Task: estimate the r2SCAN ΔSCF result for the complex formed by Zr on the Ga site and Li on the Ga site (ZrGa–LiGa) in beta-Ga2O3 (space group #12) (charge -1, on the Ga site with 6 O at 1.94 to 2.07 Å, atom: Li with 6 O at 1.95 to 2.36 Å, part of the defect) (remark: such values missed their lab check, which had only other elements).
Answer: core-level Li 1s binding-energy shift (relative to Li on Ga's site at charge -2) 0.58 eV, initial-state part of the Li 1s shift (relative to Li on Ga's site at charge -2) 0.60 eV and final-state (screening) part of the Li 1s shift (relative to Li on Ga's site at charge -2) -0.02 eV

Task: estimate the HSE06 ΔSCF on r2SCAN geometries result for the complex formed by Li in an interstitial position and Mg on the Ga site (Li_i–Mg_Ga) in GaN (charge 0, atom: Li with 3 N at 1.94 to 2.00 Å, 1 Mg at 2.30 Å and 5 Ga at 2.32 to 2.46 Å, part of the defect) (remark: such values missed their lab check, which had only other elements).
Answer: core-level Li 1s binding-energy shift (relative to Li on Ga's site at charge -2) 3.54 eV

Q: What does r2SCAN ΔSCF give for the complex formed by Li in an interstitial position and La on the Hf site (Li_i–La_Hf) in monoclinic HfO2 (space group #14) (charge 0, atom: Li with 4 O at 1.82 to 1.99 Å and 4 Hf at 2.50 to 2.82 Å, part of the defect) (remark: such values missed their lab check, which had only other elements)?
A: The core-level Li 1s binding-energy shift (relative to Li on Hf's site at charge -3) is 0.82 eV, the initial-state part of the Li 1s shift (relative to Li on Hf's site at charge -3) is 1.54 eV and the final-state (screening) part of the Li 1s shift (relative to Li on Hf's site at charge -3) is -0.72 eV.

Task: estimate the r2SCAN ΔSCF result for the complex formed by Li on the Mg site and B on the Mg site (LiMg–BMg) in MgO (charge 0, atom: Li with 6 O at 2.00 to 2.24 Å and 1 B at 2.43 Å, part of the defect) (remark: such values missed their lab check, which had only other elements).
Answer: core-level Li 1s binding-energy shift (relative to Li on Mg's site at charge -1) 0.64 eV, initial-state part of the Li 1s shift (relative to Li on Mg's site at charge -1) 0.69 eV and final-state (screening) part of the Li 1s shift (relative to Li on Mg's site at charge -1) -0.05 eV

Task: estimate the HSE06 ΔSCF on r2SCAN geometries result for the complex formed by O on the N site and Li on the Al site (ON–LiAl) in AlN (charge -1, atom: Li with 3 N at 1.98 to 2.01 Å and 1 O at 2.18 Å, part of the defect) (remark: such values missed their lab check, which had only other elements).
Answer: core-level Li 1s binding-energy shift (relative to Li on Al's site at charge -2) 1.12 eV